am-InGaZnO4, Zn atom (neighbours O at 1.92, 1.95 and 2.02 Å; nearest metal In at 2.84 Å; 1.87 Å from the defect) at an O vacancy (charge +1; the missing O was bonded to 3 In and 1 Zn; nearest metals In at 1.8 Å, Zn at 1.9 Å, In at 2.5 Å, In at 2.6 Å and Ga at 3.5 Å); LAK on r2SCAN geometries (remark: a learned potential made the glass; this form is never the stable one in HSE06); net s spin on the atom (in its PAW sphere) 0.024 electrons; net p spin on the atom (in its PAW sphere) 0.038 electrons; net d spin on the atom (in its PAW sphere) 0.023 electrons